baddeleyite-type HfO2, defect pair of a Sn atom occupying a Hf lattice site and a W atom occupying a Hf lattice site (Sn_Hf–W_Hf), charge 0, spin 1, about C1 symmetry, nucleus: O with 1 W at 2.04 Å, 1 Hf at 2.05 Å and 1 Sn at 2.10 Å, 2.04 Å from the atom with the most spin by PBEsol on HSE06 geometries -> isotropic ¹⁷O hyperfine constant A_iso 1.96 MHz, ¹⁷O dipolar hyperfine coupling T (A∥ = a_iso + 2T) -4.28 MHz, ¹⁷O quadrupolar coupling constant C_Q 3.00 MHz, N↑ − N↓ in the atom's Voronoi cell 0.091 electrons
N diffusion along the Σ5 (210)[001] symmetric tilt grain boundary in fcc Cu by r²SCAN (remark: this method missed its lab check) -> segregation energy referenced to the solute's lowest-energy site in bulk Cu (negative values favor segregation) -0.78 eV
the transition state of the gas-phase protolysis MoCp2Cl2 + HI → MoCpCl2I + CpH, triplet path, step 2 of 2 by ωB97X-D3(BJ) -> r(H–C) for the bond made in the reaction 1.10 Å, hydrogen-carbon bond order from Mayer analysis for the bond that the reaction forms 0.92
the reaction 3 WOF4(g) + 3/2 (CH3)2NNH2(g) → W(s) + 2 WF6(g) + 3 CO(g) + 6 H2(g) + 3/2 N2(g) by ωB97M(2) with measured sublimation enthalpies (remark: the same calculation in ωB97M-V missed its lab check) -> ΔH_rxn(298 K) 4.18 eV
one N2 molecule on free-standing graphene with a divacancy, translocation transition state by rev-vdW-DF2 on r2SCAN+rVV10 geometries (remark: bonds of the sheet break open; the gas bonds to the opening on its way, and may stay there; the molecule splits and forms again on the way; the molecule can also react with the sheet) -> largest antiparallel local magnetic moment (magnitude, within the PAW sphere) 0.37 μ_B, largest magnitude among the atomic moments, PAW sphere 0.38 μ_B
gaseous MoOF, name: fluorooxomolybdenum by binary-encounter-Bethe (BEB) theory on G0W0 levels//ωB97X-D3(BJ) (remark: not checked against measurements) -> ionization rate constant K_iz for Maxwellian electrons at T_e = 2 eV 2.4e-16 m³/s, ionization rate constant K_iz for Maxwellian electrons at T_e = 3 eV 1.7e-15 m³/s, ionization rate constant K_iz for Maxwellian electrons at T_e = 5 eV 1e-14 m³/s, ionization rate constant K_iz for Maxwellian electrons at T_e = 10 eV 5.2e-14 m³/s
Li on Nb's site in amorphous Ni60Nb40, mean over sites by RPBE on r2SCAN geometries (remark: not checked against measurements; a learned potential made the glass; only 2 sites gave a value; sites were chosen for an easy hop of the host's atom) -> binding energy to a neighboring Nb vacancy (positive = attractive) -0.04 eV, jump barrier into an adjacent niobium vacancy 0.30 eV
Ir(111), with a quarter layer of O in fcc hollows (2×2), band of the C-C stretch of CH bonded to two C and Ru (mixed with the bend of CH bonded to two C and Ru; the 2nd highest in wavenumber of 4 such; 5 modes per cell) at the reacting site after the step Ru(EtCp)2 → C14H17Ru* + H* (Ru(EtCp)2 dissociates at a C-H bond of an ethyl's CH3), slab model with a cell area of 1.0 nm² by rev-vdW-DF2 (remark: such values missed their lab check in r2SCAN+rVV10; the product may have lower forms) -> intensity-weighted band centre (harmonic) 1366 cm^-1
extra rhodium atom in phosphosilicate glass with a 1:8 P-to-Si ratio, average of the lowest-energy sites of the cells by r²SCAN (remark: not checked against measurements; the glass is a bond-switching model; inside a band) -> (3+/2+) thermodynamic transition level above the valence band edge -1.02 eV
short-circuited W(110)/wurtzite AlN(0001)/W(110) capacitor, 8 cation planes thick, bcc W strained to fit the film, abrupt single-domain model, polarized from bottom to top, with one N vacancy in the layer of cation plane 6 from the bottom, one per 42 Å², neutral cell, planes counted from the interface that the polarization points away from by r2SCAN+rVV10 (remark: not checked against measurements) -> mean cation Bader charge q_Bader in cation plane 1 2.39 e, mean cation Bader charge q_Bader in cation plane 2 2.40 e, mean cation Bader charge q_Bader in cation plane 3 2.40 e, mean cation Bader charge q_Bader in cation plane 4 2.40 e, mean cation Bader charge q_Bader in cation plane 5 2.28 e, mean cation Bader charge q_Bader in cation plane 6 2.17 e
amorphous InZnO_x (In/Zn = 5/1), O atom (bonded to 3 In and 1 Zn; 3.41 Å from the defect) at an O vacancy with one H 2.1 Å away (charge -1; as H on metal; the missing O was bonded to 3 In; the metals nearest to the vacant site are In at 1.7 Å, In at 1.8 Å, In at 2.2 Å, In at 3.6 Å and In at 3.9 Å) by LAK on r2SCAN geometries (remark: such values missed their lab check; a learned potential made the glass; the structure isn't a minimum in HSE06; metals trap two of the electrons, and in HSE06 such forms are almost never as stable as charge +1; the sign means little, as η is near 1) -> ¹⁷O quadrupole coupling C_Q (eQV_zz/h) 3.10 MHz
the aqueous equilibrium [Ba(H2O)9]²⁺ + NH3 ⇌ [Ba(NH3)(H2O)8]²⁺ + H2O by ωB97M-V/C-PCM//B3LYP-D4 with no outer waters (remark: the same calculation in ωB97M-V/SMD missed its lab check) -> log10 of the stability constant at 25 °C -0.3
bare germanium (001) wafer surface, 2×1 reconstructed, reaction Ga (second layer) + Ge (top layer) → Ga (top layer) + Ge (second layer) (direct exchange between the top two layers; the two bonded atoms swap places directly, with no adatom or vacancy to help), 2.56 nm² simulation cell by rev-vdW-DF2//r2SCAN+rVV10 (remark: not checked against measurements) -> reverse barrier (largest rise from a minimum to a saddle) 1.16 eV
the reaction Si3H8* → SiH3SiH2* + SiH3* on Si-terminated TaSi2(10-12) precovered with 3.9 N(CH3)2 per nm², 1.53 nm² cell by harmonic transition-state theory on RPBE//rev-vdW-DF2 (remark: an adsorbed state may be short-lived; it may split as it lands; the surface itself rearranges; the layer rearranges into a higher form than its reference, and a lower one may exist; only an estimate, as no saddle converged; the reactant is unbound in this method, so this means little) -> log10 of the forward rate constant in s⁻¹ at 200 °C -13.1, log10 of the forward rate constant in s⁻¹ at 300 °C -9.2, log10 of the forward rate constant in s⁻¹ at 400 °C -6.4
adsorbed HI splitting into H* and I* on the Mo/Si-terminated (110) facet of tetragonal MoSi2 by r2SCAN+rVV10//rev-vdW-DF2 (remark: the same calculation in rev-vdW-DF2 missed its lab check) -> forward activation barrier from the adsorbed reactant 0.16 eV, TS energy vs. gas-phase reactant -0.67 eV
cubic GaP, vacancy on the Ga sublattice (V_Ga), M_tot = 3 μ_B at q = 0, M_tot = 2 μ_B at q = -1 by HISS (remark: the spin is unsure; such values missed their lab check) -> photoluminescence linewidth at 0 K for recombination of a valence-band hole with the defect in charge state -1 0.15 eV
reaction Mo(PhEt)2(g) → Mo(s) + 2 PhEt(g), PhEt: ethylbenzene by rev-vdW-DF2 (remark: this method missed its lab check, putting depositions too far uphill) -> ZPE-uncorrected reaction energy (electronic energies only) -1.35 eV, reaction free energy at 200 °C with each gas at 1 bar -2.31 eV, reaction free energy at 300 °C with each gas at 1 bar -2.52 eV, reaction free energy at 400 °C with each gas at 1 bar -2.72 eV
CO on Ge(100)(2×1) with a single SH and a single H on each dimer, the SH groups aligned on one side of the row, non-dissociative adsorption, θ = 0.78 nm⁻² by r2SCAN+rVV10 (remark: not checked against measurements) -> binding energy to the surface (negative if bound) -0.14 eV
LaCl3 (bulk) (P63/m), etch reaction LaCl3(s) + NMe3(g) → LaCl3(NMe3)(g) by RPBE//r2SCAN+rVV10 (remark: only r2SCAN+rVV10 has a lab check's verdict) -> overall reaction energy per atom removed 0.56 eV
the reaction CH3C(O)CHC(CH2)O* → CH3CCHC(CH2)O* + O* on Al-terminated NiAl(100) by harmonic transition-state theory on r2SCAN+rVV10//rev-vdW-DF2 (remark: the same calculation in rev-vdW-DF2 missed its lab check on barriers) -> log10 of the forward rate constant in s⁻¹ at 200 °C 8.1, log10 of the forward rate constant in s⁻¹ at 300 °C 9.0, log10 of the forward rate constant in s⁻¹ at 400 °C 9.7, log10 of the backward rate constant in site⁻¹ s⁻¹ at 300 °C and unit coverages 5.8
aqueous oxidation of the Si-Sb bond of Si(OH)3-SbH2 (a cluster model of antimony-doped silicon) by H2O2, 3 additional explicit water molecules, 1 M etchant, stepwise oxidation by ωB97M-V/C-PCM//B3LYP-D4 (remark: this method missed its lab check) -> Gibbs energy of activation at 25 °C taken as the largest increase from the reactants or any preceding minimum 97.8 kJ mol⁻¹, decadic logarithm of the Eyring–Polanyi rate per bond in s⁻¹ at 25 °C with etchant at 1 mol dm⁻³ -4.3
α-cristobalite SiO2(101) with 4.9 single silanols per nm², reaction O-Sn(NMe2)(OH)2* + H2O → O-Sn(OH)3* + HNMe2 (co-reactant's ligand exchange; following O-H* + Sn(NMe2)4 → O-Sn(NMe2)3* + HNMe2 and then O-Sn(NMe2)3* + H2O → O-Sn(NMe2)2(OH)* + HNMe2 and then O-Sn(NMe2)2(OH)* + H2O → O-Sn(NMe2)(OH)2* + HNMe2; the grafted Sn is bonded to one O of the surface), 1.63 nm² cell by r2SCAN+rVV10 -> ZPE correction to the activation energy relative to the adsorbed state -0.10 eV, zero-point vibrational energy (ZPVE) correction to the transition state energy with respect to the isolated reactants 0.01 eV, ZPE(adsorbed pre-reaction complex) − ZPE(separated reactants) 0.11 eV, zero-point vibrational energy (ZPVE) correction to the energy of reaction, from separated reactants to separated products 0.07 eV
the reaction Al(C2H5)(acac)* → Al(C2H5)* + acac* on Al/Ru-terminated RuAl(110), acac: acetylacetonate by r2SCAN+rVV10//rev-vdW-DF2 (remark: this method puts whole depositions too far uphill; the slab's lower magnetic state isn't used) -> energy of reaction with all species adsorbed separately 0.62 eV
bare (-111)-oriented monoclinic ZrO2 surface, recoil ejection of O from the surface, kick 50° from the outward normal at a random open azimuth to the outermost O, which has 2 O-Zr bonds to the surface, 1.33 nm² cell at 0 K by r²SCAN (remark: on a coarse k-mesh that may miss the band edges) -> calculated slab band gap before the recoil 4.16 eV
tetragonal PbTiO3 (P4mm), Rh atom occupying a Pb lattice site (Rh_Pb), μ_i = μ_i(pure element) for every species by rev-vdW-DF2 with HSE06 band edges (remark: not checked against measurements) -> defect formation enthalpy with the Fermi energy at midgap 2.58 eV, favoured charge state with the Fermi energy at the middle of the band gap -1 e
amorphous In-Ga-Zn oxide (In:Ga:Zn = 1:4:1), O atom (bonded to 1 In and 2 Ga; 2.97 Å from the defect) at an O vacancy (charge 0; the missing O was bonded to 3 Ga; nearest metals Ga at 1.5 Å, Ga at 1.7 Å, Ga at 2.5 Å, Ga at 3.3 Å and Ga at 3.5 Å) by r²SCAN (remark: not checked against measurements; a learned potential made the glass; with the core hole its sign may differ) -> initial-state oxygen 1s core-electron binding energy minus its mean value in the film without defects -0.37 eV, defect-induced initial-state shift in the O 1s binding energy of the same atom 0.04 eV
binding of NO3⁻ to [Au(NO3)(H2O)] in water to give [Au(NO3)2]⁻ and H2O, ligand, in any protonation state: nitrate by ωB97M-V/SMD//B3LYP-D4 with no outer waters (remark: this method missed its lab check; the method's mean absolute error on like measurements is 9.3 log units) -> log10 of the stability constant at 25 °C 1.1, standard Gibbs free energy change for the reaction at 25 °C -6.5 kJ mol⁻¹
LiNbO3-type LiTaO3, Er atom occupying a Ta lattice site (Er_Ta) by HSE -> d_NN(Er–O) at q = +4 2.05 Å, off-center displacement of Er (charge state +4) 0.18 Å, d_NN(Er–O) at q = +3 2.08 Å, off-center displacement of Er (charge state +3) 0.14 Å, d_NN(Er–O) at q = +2 2.09 Å, off-center displacement of Er (charge state +2) 0.11 Å
bare Si0.5Ge0.5(100) slab with surface dimers buckled in a p(2 × 2) pattern, surface Ge atom (bonded to 2 Si and Ge, and to C of the adsorbate; 0.5 Å below the adsorbate-free surface's top heavy atom) beside intact adsorbed hexafluorobutadiene, surface coverage 0.82 nm⁻² by PBEsol ΔSCF on r2SCAN+rVV10 geometries (remark: its lab check passed, but had no case like this; one random arrangement of the alloy; a 3p hole stands in for the 3d one) -> Ge 3d5/2 binding energy (referenced to the vacuum level of the adsorbate-free surface, calibrated to one measured line) 34.22 eV, ΔE_B(Ge 3d5/2) relative to the substrate line 0.29 eV
4H-SiC, defect pair of a Ga atom occupying a Si lattice site and antisite Si on the C sublattice (Ga_Si–Si_C), 4H polytype, charge 0, spin 1/2, on the hexagonal site of Si and the quasi-cubic site of C, about Cs symmetry, nucleus: C with 3 Si at 1.86 to 1.87 Å and 1 Ga at 1.96 Å, 3.21 Å from the atom with the most spin, mean of 2 alike by r2SCAN on HSE06 geometries (remark: in a test radical the isotropic part was over 25% off the all-electron value) -> ¹³C Fermi contact term a 16.4 MHz, dipolar part of the ¹³C hyperfine interaction, (A∥ − A_iso)/2 8.04 MHz
Ta substituting for S in free-standing monolayer 2H-MoS2 by rev-vdW-DF2 (remark: not checked against measurements) -> E^f[X⁰] with bcc Ta and α-S as reference states 4.87 eV
zirconium silicide (ZrSi2) (Cmcm), interstitial S (S_i), S on the Si site with the host atom pushed off it, p(S2) = 1 bar, assuming no compound formation by PBEsol on rescaled r2SCAN geometries (remark: not checked against measurements) -> log10 of the sulfur solubility (atoms per host atom) at 100 °C -36.0, log10 of the sulfur solubility (atoms per host atom) at 400 °C -21.9, log10 of the sulfur solubility (atoms per host atom) at 800 °C -15.3